First-principles data

According to HSE06, Mo on Hf's site in monoclinic HfO2 [P21/c] (charge 0, spin 1, about C1 symmetry, nucleus: Mo with 7 O at 2.01 to 2.19 Å, part of the defect and with the most spin) (remark: transition-metal guests' couplings missed their lab check; the orbital term is left out, and may be large) has a smallest-magnitude principal value of the ⁹⁵Mo hyperfine tensor of 72.9 MHz, a ⁹⁵Mo HFC tensor principal component (intermediate in magnitude) of 92.6 MHz, a largest-magnitude principal component of the molybdenum-95 hyperfine interaction of 110 MHz and a ⁹⁵Mo isotropic HFCC due to spin polarization of the core electrons of 18.3 MHz.